DFT results

According to HISS, the dangling orbital on indium coordinated by two P and one O in the vicinity of the interface that HfO₂ forms with the In-terminated (001) surface of InP (1.0 Å from interface 2 on the InP side, bottom cation-terminated InP(001) surface in contact with HfO₂) (remark: one site in one model; one charge is only metastable; the carrier is trapped on other atoms nearby; the same calculation in HSE06 failed its lab check on Si and SiC) has a transition level above valence band of InP (+1/0) of 2.19 eV, a transition level above valence band of InP (+1/-1) of 2.03 eV and a transition level above valence band of InP (0/-1) of 1.87 eV.

At the r2SCAN level, a near-interface V_P at the Al₂O₃/InP(001) interface, In-terminated (7.9 Å into the InP from interface 2, the lower cation-terminated (001) face of InP against Al2O3, at a site bonded to 4 In) (remark: one site in one model; a metastable level in HSE06; the same calculation in HSE06 missed its lab check) shows a transition level above valence band of InP (+3/+2) of 0.18 eV, a transition level above valence band of InP (+1/0) of 0.82 eV and a transition level above valence band of InP (0/-1) of 0.64 eV.